Formula; Space group; System; Theory; Result
SrPtSe6; P-1; -; HSEsol; calculated smallest direct gap 1.383 eV
KCsSe; P42/mmc, tetragonal; in the unit cell of CsKS; RS-DDH; calculated smallest direct gap 3.615 eV
CuLi3Cl4; R3m, rhombohedral; -; HSE06; calculated smallest direct gap 3.660 eV
KBr2; C2/m, monoclinic; under biaxial strain of +3% in the (100) plane; HSE06; "calculated smallest direct gap 3.398 eV; energy relative to the unstrained cell 2.369 meV/atom; mean in-plane stress, positive in tension 0.361 GPa"
NaCsSeF6; P312, trigonal; +2% (0001) biaxial strain, out-of-plane dimension fixed; r²SCAN; calculated smallest direct gap 4.862 eV
CdHgO2; P63/mmc; -; DD-RSH-CAM+SOC; calculated smallest direct gap 2.940 eV
LiAg2AsSe4; I-4, tetragonal; -; rev-vdW-DF2; calculated smallest direct gap 0.370 eV
AlGaZnSeTe3; P1, triclinic; in the unit cell of ZnInAlSeTe3; HSE06; calculated smallest direct gap 2.181 eV
Au2SrSiSSe3; P1, triclinic; -; r²SCAN; calculated smallest direct gap 1.934 eV
Sr2SeF2; I4/mmm, tetragonal; in the unit cell of Ba2SeF2; HSE06; calculated smallest direct gap 3.051 eV
Ti2CaSrO6; Imm2, orthorhombic; -; r²SCAN; calculated smallest direct gap 2.674 eV
AuC2N3; Cmcm, orthorhombic; -; evGW@r2SCAN; calculated smallest direct gap 4.875 eV
Mo3WTe8; Imm2, orthorhombic; under biaxial strain of +1.5% in the (010) plane; HSE06; calculated smallest direct gap 1.192 eV
plumbic oxide; Pnnm, orthorhombic; under an applied pressure of 4.5 GPa; TASK; calculated smallest direct gap 0.508 eV
Mo2YLaN6; Amm2, orthorhombic; -; LDA; calculated smallest direct gap 1.112 eV
MgSiPAs; I212121, orthorhombic; -; HSE06; calculated smallest direct gap 1.890 eV